First-principles data

wurtzite GaN with Be on 16.7% of the cation sites and Hf on 16.7% of the cation sites, stress-free, one quasi-random Ga32Be8Hf8N48 cell
functional: r2SCAN
remark: the same calculation in r2SCAN+rVV10 missed its lab check
ε∞ (E ⊥ c): 5.70
εzz^∞ (z ∥ c): 5.89

reaction Si3H8* → SiH3SiH2SiH2* + H* on Si-terminated tetragonal MoSi2(112) precovered with 3.6 (Cp) per nm², 1.65 nm² cell
functional: RPBE//rev-vdW-DF2
remark: not checked against measurements; the layer rearranges into a higher form than its reference, and a lower one may exist; the search may have missed a lower arrangement of the layer
ΔEr (each adsorbed species calculated separately): 0.59 eV

ordered Hf0.5Zr0.5O2 [Pc, monoclinic], substitutional Ag on the Hf site, net spin 2 μB at charge +1 and 1 μB at charge 0, in a metastable form at charge 0
functional: HISS + one-dimensional multiphonon theory with HSE06 coupling
remark: the same atoms are lower as another defect; the host also self-traps holes; such values missed their lab check badly, and real capture can be far faster
hole capture cross section by direct multiphonon emission at room temperature for the defect in charge state 0: 4.4e-15 cm²

loss of one H atom from adsorbed CHCF2 to the Rh(100) surface, leaving CCF2* and H*
functional: harmonic transition-state theory on r²SCAN+rVV10//rev-vdW-DF2
remark: the same calculation in rev-vdW-DF2 missed its lab check on barriers
log10 of the rate constant of the forward reaction in s⁻¹ at 200 °C: 10.9
log10 of the rate constant of the forward reaction in s⁻¹ at 300 °C: 11.4
log10 of the rate constant of the forward reaction in s⁻¹ at 400 °C: 11.7
log10 of the reverse rate coefficient in s⁻¹ per surface site at 300 °C, for unit coverages of the reacting species: 5.4

clean Ta(110), C atom (bonded to 3 F and C; one of 2 alike) of intact adsorbed hexafluoroacetylacetone (enol), coverage 0.81 per nm²
functional: r²SCAN+rVV10
min. C-F bond distance: 1.34 Å
longest C–F bond length: 1.35 Å
bond length d(C-C): 1.51 Å
vertical distance above the highest heavy atom of the adsorbate-free surface: 3.2 Å

reaction Al(Me-amd)(C2H5)* → Al(Me-amd)* + C2H5* on Al-terminated NiAl(100), Me-amd: N,N'-dimethylacetamidinate
functional: optB88-vdW//rev-vdW-DF2
remark: the same calculation in rev-vdW-DF2 missed its lab check; the barrier may be too low, as DFT didn't follow the whole path
intrinsic activation energy of the surface step, from the adsorbed reactant: 1.12 eV

Zr-O cleavage reaction in the wet etch of Zr silicate by aqueous OH⁻ (model cluster Zr(OSiH3)2(OH)-OSiH3), 3 further explicit waters, etchant at 1 mol/L, hydrolysis
functional: r²SCAN-D4/SMD//B3LYP-D4
remark: this method missed its lab check; the vibrations don't confirm a saddle; includes the metal's uptake of water; the metal may hold too few waters; forms with a further bridge, which can be much lower, were left out
Gibbs free energy of activation for Zr–O bond cleavage at 25 °C relative to the separated reactants: -14.1 kJ mol⁻¹

wurtzite gallium mononitride [P6_3mc, hexagonal], complex of substitutional Li on the Ga site and substitutional Mg on the Ga site, net spin 2 μB at charge +1 and 1 μB at charge 0
functional: HSE06
remark: the same atoms are lower as another defect; such barriers missed their lab check, and real ones can be far lower
classical barrier for electron capture at charge state +1 (configuration-coordinate diagram): 0.68 eV